Task: estimate the r2SCAN result for the (110) surface of Bi4Si3Se12 in I-43d.
Answer: specific surface energy 0.1 J/m^2

Q: What does r2SCAN give for the (010) surface of Rh3BO6 in Pnma?
A: The specific surface energy is 1.6 J/m^2.

Task: estimate the r2SCAN result for the (20-1) surface of GaS in C2/m.
Answer: specific surface energy 0.0 J/m^2

Task: estimate the r²SCAN+rVV10 result for the (110) surface plane of Cs2Te2 in Pbam, orthorhombic.
Answer: specific surface energy 0.3 J/m^2

Task: estimate the r2SCAN result for the (113) surface plane of Nb6O in P42/mnm, tetragonal.
Answer: specific surface energy 1.8 J/m^2

Q: What does r2SCAN give for the (100) surface of Cd4Ta2O9 in Cc?
A: The specific surface energy is 1.0 J/m^2.

Task: estimate the r²SCAN+D4 result for the (01-15) surface plane of Sb7Te in R3m, rhombohedral.
Answer: specific surface energy 0.3 J/m^2

Task: estimate the r2SCAN result for the (100) surface of Mg2Cd5Be3S10 in I-4.
Answer: specific surface energy 0.8 J/m^2

Q: What does r2SCAN give for the (111) surface plane of Ta2O5 in Fm-3m, cubic (remark: perhaps lowered by a distortion)?
A: The specific surface energy is 0.6 J/m^2.

Q: What does r2SCAN give for the (111) surface plane of OsSeS in Pca21, orthorhombic?
A: The specific surface energy is 1.5 J/m^2.

Q: What does r2SCAN give for the (11-20) surface plane of Cu2InGaO4 in P-3m1, trigonal?
A: The specific surface energy is 0.9 J/m^2.

Task: estimate the r2SCAN result for the (02-1) surface of HfV11O18 in P1.
Answer: specific surface energy 1.4 J/m^2